Computed values

HSE predicts that orthorhombic CoGePtSi in Pmc21, orthorhombic (applied [001]–[100] shear of +3.6%) has a density of states within about 0.2 eV of the Fermi level of 0.114 states/eV per atom, an energy relative to the unstrained cell of 6.389 meV/atom and a shear stress of 4.122 GPa.
DFT-LDA predicts that tetragonal Al4CoCu3 in P4/mmm, tetragonal has a density of states within about 0.2 eV of the Fermi level of 0.355 states/eV per atom and a largest spin moment on one atom of 0.000 μB.
r²SCAN gives tetragonal Al2Au2Ba in I4/mmm, tetragonal (under 0.5 GPa) a density of states within about 0.2 eV of the Fermi level of 0.592 states/eV per atom and an enthalpy relative to the P4/nmm structure of 65.93 meV/atom.
SCAN gives hexagonal GaHfNi in P-62m, hexagonal a density of states within about 0.2 eV of the Fermi level of 0.274 states/eV per atom.
HSE predicts that monoclinic CMoSi2TiY2 in Cm, monoclinic has a density of states within about 0.2 eV of the Fermi level of 0.337 states/eV per atom.
DFT-LDA predicts that tetragonal AlCaIrTi in P4/nmm, tetragonal ((110) biaxial strain, ε = -1%) (remark: doubtful: the average over energy may be far from the value at the Fermi level itself, and can even change the other way) has a density of states within about 0.2 eV of the Fermi level of 0.341 states/eV per atom.
HSE gives CGeZr2 MAX phase a density of states within about 0.2 eV of the Fermi level of 0.277 states/eV per atom, a shear modulus (Hill average) of 101.4 GPa, a Young's modulus (Hill average) of 249.4 GPa, an elastic constant C11 of 280.1 GPa, an elastic constant C12 of 74.95 GPa and an elastic constant C13 of 100.1 GPa.
r2SCAN+rVV10 gives tetragonal Au3Ca2Ga4Ni in P-4m2, tetragonal ((100) biaxial strain, ε = +2.4%) a density of states within about 0.2 eV of the Fermi level of 0.458 states/eV per atom and a mean in-plane stress, positive in tension of 2.782 GPa.
WC predicts that tetragonal GaSrZn3 in I4mm, tetragonal ((110) biaxial strain, ε = -0.75%) has a density of states within about 0.2 eV of the Fermi level of 0.431 states/eV per atom, an energy relative to the unstrained cell of 0.703 meV/atom and a mean in-plane stress, positive in tension of -0.914 GPa.
r²SCAN gives orthorhombic ordered LaCo2Mg0.5Zn0.5 in Amm2, orthorhombic a density of states within about 0.2 eV of the Fermi level of 0.737 states/eV per atom, a spin polarisation near the Fermi level of -15.32 % and a largest spin moment on one atom of 1.612 μB.
GGA-PBEsol gives trigonal BaCu2MgP2 in P-3m1, trigonal a density of states within about 0.2 eV of the Fermi level of 0.105 states/eV per atom.
optB86b-vdW+SOC predicts that MnCoTiSi2 in I-4m2 has a density of states within about 0.2 eV of the Fermi level of 0.987 states/eV per atom, a largest spin moment on one atom of 1.817 μB and a largest orbital moment on one atom, in size of 0.023 μB.
HLE17 predicts that monoclinic ordered FeTe0.5Se0.5S in Pm, monoclinic has a density of states within about 0.2 eV of the Fermi level of 0.205 states/eV per atom.
optPBE-vdW gives Mo3Pt3Co2 in Pmm2 a density of states within about 0.2 eV of the Fermi level of 0.994 states/eV per atom, a spin polarisation near the Fermi level of -19.23 % and a largest spin moment on one atom of 1.370 μB.
r²SCAN predicts that Mg2HfZrSb4 in P2/m has a density of states within about 0.2 eV of the Fermi level of 0.232 states/eV per atom.
r²SCAN gives NiAuCo3In in P-6m2 a density of states within about 0.2 eV of the Fermi level of 0.647 states/eV per atom, a spin polarisation near the Fermi level of -46.91 % and a largest spin moment on one atom of 2.004 μB.